When monoclinic C₆H₁₈SSi₂ (C2/c) (at 8 GPa) is calculated with r2SCAN+D3(BJ) (remark: doubtful), the orientationally averaged effective hole mass (harmonic average) is 2.634 mₑ.
We ran hybrid DFT (HSE06) on orthorhombic AgTeS₂ (Pmn2₁) (at 1 GPa) and found that its volume is 24.1 Å³/atom.
We ran DFT (PBEsol) on MoWAl10 (P312) and found that its incompressibility is 130 GPa.
We ran DD-RSH-CAM on tetragonal Ca₂HfO₄ (I4/mmm) and found that its theoretical E_gap is 6.25 eV.
We ran DFT (PBEsol) on tetragonal ReCoIn (I4mm) and found that its density of states N(E) averaged over approximately E_F ± 0.2 eV is 0.983 states/eV per atom, its mean carrier speed at the Fermi energy is 2.357 10⁵ m/s, its DOS spin polarization near E_F is -29.80 %, its arithmetic mean of the Voigt and Reuss shear moduli is 70.35 GPa, its E_VRH is 188.7 GPa and its elastic stiffness constant C11 is 313.1 GPa.
We ran DFT (r2SCAN) on Sr2CaNP (Imma) and found that its electron band mass is 0.27 mₑ.
We ran DFT (r2SCAN) on tetragonal TiCoIrPt (P4₂22) and found that its density of states N(E) averaged over approximately E_F ± 0.4 eV is 0.664 states/eV per atom, its DOS spin polarization near E_F is -33.08 % and its largest local spin magnetic moment μ_spin is 1.921 Bohr magnetons.
We ran DFT (PBEsol) on Lu3O (P63/mcm) and found that its elastic stiffness constant C33 is 150.7 GPa, its elastic stiffness constant C44 is 53.03 GPa, its isotropic Poisson ratio (VRH) is 0.239, its isotropic aggregate V_P is 3.598 km s⁻¹, its speed of sound (shear waves, polycrystal) is 2.106 km s⁻¹ and its θ_D from elastic constants is 253.1 K.